Q: What does LDA give for Hf$_2$SnGeO$_8$ in #119 (remark: doubtful: it includes the strain energy of another functional's geometry)?
A: The energy of mixing from HfGeO4 and HfSnO4 in the I41/amd structure is 8.897 meV/atom.